crystal & space group & theory & formation energy from the elements [eV/atom] & lab value \\
\hline
CaB4O6F2 & P-1 & DFT (r2SCAN) & -2.95 & - \\
Ca4MgSe5 & R-3m & r2SCAN+rVV10 & -2.15 & - \\
Ba1 Ga1 O7 Y1 Zn3 & P6_3mc & DFT (r2SCAN) & -2.41 & - \\
Ag2 Ge1 Hg1 O4 & Fmm2 & DFT (r2SCAN) & -0.78 & - \\
Bi1 Te2 & C2/m & r2SCAN+rVV10 & -0.18 & - \\
Ce2NCl3 & Ibam & r2SCAN+U & -2.52 & - \\
spinel CuAl5S8 & - & DFT (r2SCAN) & -1.18 & - \\
Ge1 Hf1 O5 Sr1 & C2/c & DFT (r2SCAN) & -3.02 & - \\
Rh3 Si5 Y2 & C2/c & DFT (r2SCAN) & -1.03 & - \\
Fe1 O10 P2 Ti2 & P2_1/c & r2SCAN+U & -2.75 & - \\
Mg3(BO3)(OH)3 & P63/m & DFT (r2SCAN) & -2.29 & - \\
Ca1 F5 Ga1 & C2/c & DFT (r2SCAN) & -3.48 & - \\
In1 O9 Ta3 & P2_1/m & DFT (r2SCAN) & -2.82 & - \\
Fe1 O6 Ru1 Sr1 & P312 & r2SCAN+U & -1.68 & - \\
B1 Ba1 Bi1 O4 & Pnma & DFT (r2SCAN) & -2.40 & - \\
La1 Mn1 O1 Se2 & C2/m & DFT (r2SCAN) & -2.10 & - \\
Nb1 O6 Rh1 Sr2 & Fm-3m & DFT (r2SCAN) & -2.67 & - \\
H8 Li3 N4 Na1 & I-4 & DFT (r2SCAN) & -0.53 & - \\
(H3O)Al(H5O2)F5·2H2O & Pc & r2SCAN+rVV10 & -1.70 & - \\
F6 Sn1 Sr1 & Fm-3m & DFT (r2SCAN) & -3.32 & - \\
La2 O2 Se1 & P6_3/mmc & DFT (r2SCAN) & -3.38 & - \\
As4 Be1 Sn2 Zn1 & I-42m & DFT (r2SCAN) & -0.25 & - \\
Bi1 In1 O8 Ta2 & P-1 & DFT (r2SCAN) & -2.50 & - \\
Ho5 O12 Re2 & C2/m & DFT (r2SCAN) & -3.23 & - \\
Ca2 O6 V1 W1 & P2_1/c & r2SCAN+U & -2.85 & - \\
Ga1 Ir1 Mg1 Ti1 & F-43m & DFT (r2SCAN) & -0.64 & - \\
Zr(SO4)2 & Pnma & DFT (r2SCAN) & -2.04 & formation enthalpy = -2.089 eV/atom (298 K) \\
Br1 Li6 O5 P1 & F-43m & DFT (r2SCAN) & -2.32 & - \\
Bi1 Cu2 La1 O2 S2 & P4mm & DFT (r2SCAN) & -1.51 & - \\
Cr5 In1 Se8 & Cm & DFT (r2SCAN) & -0.79 & - \\
SrHo2O4 & Pnma & DFT (r2SCAN) & -3.68 & - \\
Al1 Cr4 Cu1 Te8 & F-43m & r2SCAN+rVV10 & -0.44 & - \\